Formula & Space group & System & Functional & Remark & Work function [eV] & measured \\
\hline
Sn$_5$Te$_6$ & C2/m & (110)-oriented surface, 12.4 Å slab & r2SCAN+D3(BJ)-ATM & - & 4.69 & - \\
CuZr$_2$Hf & P4/mmm & (110)-oriented surface, 6.7 Å slab & mBEEF & - & 3.81 & - \\
GaAgScLa & - & film with its surfaces parallel to the (110) planes, around 13 Å in thickness & hybrid DFT (HSE06) & - & 3.16 & - \\
Ni$_8$Pt & I4/mmm & (100)-oriented surface, 7.5 Å slab & DFT (PBEsol) & - & 4.65 & - \\
ZrV4Ru5 & P4/mmm & (110) surface, 6.3 Å film & DFT (PBEsol) & - & 4.62 & - \\
IrGeSe & - & (001) film, about 14 Å thick (on the ordered crystal's own axes) & rev-vdW-DF2 & - & 4.91 & - \\
MnFe2CoNi2 & P4/mmm & (110) surface, 6.9 Å film & SOGGA & - & 4.57 & - \\
BiSnIn & I4mm & (100)-oriented surface, 7.2 Å slab & DFT (r2SCAN) & doubtful & 3.88 & - \\
Sc$_4$YMg & P4/mmm & (110)-oriented surface, 9.4 Å slab & DFT (r2SCAN) & - & 2.97 & - \\
CrHf$_2$Si$_2$ & P4/mbm & (100)-oriented surface, 9.6 Å slab & DFT (r2SCAN) & doubtful & 3.71 & - \\
PdNiSb & F-43m & (110) surface, 4.1 Å film & TM & - & 4.68 & - \\
Ru2RhAl3 & P4/mmm & (110) surface, 4.2 Å film & hybrid DFT (HSE06) & - & 4.76 & - \\
In$_2$TeS$_4$ & I4/m & (100)-oriented surface, 3.6 Å slab & WC & - & 6.02 & - \\
Ni$_3$Ti$_3$GeSi$_2$ & - & film with its surfaces parallel to the (10$\bar{1}$0) planes, thickness: approx. 10 Å, indexing: ordered cell, substitution: Sn for outermost Si & hybrid DFT (HSE06) & - & 3.94 & - \\
Rh$_2$TiSi & I4/mmm & (100)-oriented surface, 7.8 Å slab & hybrid DFT (HSE06) & - & 4.17 & - \\
Sc4CSn2 & I4/mmm & (001) surface, 22.2 Å film & rVV10 & - & 3.82 & - \\
BiSb$_3$Te$_6$ & Imm2 & (100)-oriented surface, 8.7 Å slab & DFT (PBEsol) & - & 4.37 & - \\
SnCuCa & P4/nmm & (100)-oriented surface, 11.1 Å slab & SOGGA & - & 3.55 & - \\
Nb$_2$TiZrN$_4$ & P3m1 & (11$\bar{2}$0)-oriented surface, 7.5 Å slab & DFT (PBEsol) & - & 3.85 & - \\
SrBaGe$_3$ & Cmcm & (001)-oriented surface, 10.5 Å slab & DFT (r2SCAN) & - & 2.89 & - \\
NbV2C2 & R-3m & (11-20) surface, 10.5 Å film & hybrid DFT (HSE06) & - & 3.57 & - \\
Al$_8$Mo$_2$Nb & C2/m & (100)-oriented surface, 4.5 Å slab & hybrid DFT (HSE06) & - & 4.11 & - \\
Zr3TaS8 & R-3m & sheet, 3 layers & DFT (LDA) & - & 5.58 & - \\
Al$_3$NiNb$_2$ & P6$_3$/mmc & (10$\bar{1}$0)-oriented surface, 13.3 Å slab & DFT (r2SCAN) & - & 4.09 & - \\
PdCa$_3$Ba & P6$_3$/mmc & (10$\bar{1}$0)-oriented surface, 7.0 Å slab & hybrid DFT (HSE06) & - & 2.61 & - \\
TaZrC$_2$ & - & film with its surfaces parallel to the (010) planes, around 9 angstroms thick, outermost tantalum swapped out for tungsten & DFT (LDA) & - & 3.87 & - \\
tantalum monoboride & Cmcm & (100)-oriented surface, 6.5 Å slab & BEEF-vdW & - & 4.51 & TaB (Cmcm): work function = 2.9 eV \\
ZrHfB$_4$ & P6/mmm & (11$\bar{2}$0)-oriented surface, 9.4 Å slab & HISS+SOC & - & 4.18 & - \\
AlAuNb & I4mm & (110)-oriented surface, 8.4 Å slab & DFT (r2SCAN) & - & 4.26 & - \\
InAg$_2$MgBa & I$\bar{4}$m2 & (100)-oriented surface, 4.5 Å slab & GAM & - & 2.81 & - \\
SnIn$_2$Au$_3$ & - & film with its surfaces parallel to the (010) planes, slab thickness of about 8 Å, surface indexed in the ordered cell & DFT (PBEsol) & - & 4.03 & - \\
Ca5Au4In & P4/mmm & (101) surface, 10.5 Å film & hybrid DFT (HSE06) & - & 3.34 & - \\